Computed values

r2SCAN on PBEsol geometries predicts that hydrogen atoms inserted at random interstitial positions in cubic ruthenium aluminide (RuAl) [No. 221] (6.1 per 100 lattice sites) has an approximate Ru share of the projected DOS at the Fermi level of 100 %, an approximate Al share of the projected DOS at the Fermi level of 0.0 % and an approximate H share of the projected DOS at the Fermi level of 0.0 %. r2SCAN on PBEsol geometries predicts that randomly distributed substitutional Si on Ti sites in cubic titanium nitride (TiN) [No. 225] (12.0 per 100 lattice sites, or 24% of the Ti sites) has an approximate Ti share of the projected DOS at the Fermi level of 88 %, an approximate N share of the projected DOS at the Fermi level of 9 % and an approximate Si share of the projected DOS at the Fermi level of 3 %. r2SCAN on PBEsol geometries gives Mo$_{80}$C$_{20}$ in the amorphous state (melt-quenched) (remark: a learned potential made the glass) an approximate Mo contribution to the projected density of states at the Fermi level of 98 % and an approximate C contribution to the projected density of states at the Fermi level of 2 %. r2SCAN on PBEsol geometries gives randomly distributed substitutional Al on Y sites in cubic Al$_{2}$Y [No. 227] (5.9 per 100 lattice sites, or 18% of the Y sites) an approximate Y share of the projected DOS at the Fermi level of 75 % and an approximate Al share of the projected DOS at the Fermi level of 25 %.